## Y8PtIn2 in C2/m
r2SCAN results
field gradient Vzz (In): 8.25 ×10²¹ V/m²
field gradient's asymmetry (In): 0.14
quadrupole coupling size (In): 154 MHz
highest NQR line (In): 25.6 MHz

## CuO4P in I-4
r2SCAN results
field gradient Vzz (Cu): -17.3 ×10²¹ V/m²
field gradient's asymmetry (Cu): 0.00
quadrupole coupling size (Cu): 92.0 MHz
highest NQR line (Cu): 46.0 MHz
field gradient Vzz (P): 0.30 ×10²¹ V/m²
field gradient's asymmetry (P): 0.00

## Mg4B6O12S in I-43m
r2SCAN results
field gradient Vzz (Mg): -0.178 ×10²¹ V/m²
field gradient's asymmetry (Mg): 0.00
quadrupole coupling size (Mg): 0.856 MHz
highest NQR line (Mg): 0.257 MHz
field gradient Vzz (B): -0.136 ×10²¹ V/m²
field gradient's asymmetry (B): 0.00

## C4H6Cl2N2OV in P-1
r²SCAN+rVV10 results
field gradient Vzz (V): -3.05 ×10²¹ V/m²
field gradient's asymmetry (V): 0.71
quadrupole coupling size (V): 3.84 MHz
highest NQR line (V): 0.779 MHz
field gradient Vzz (O): -3.71 ×10²¹ V/m²
field gradient's asymmetry (O): 0.52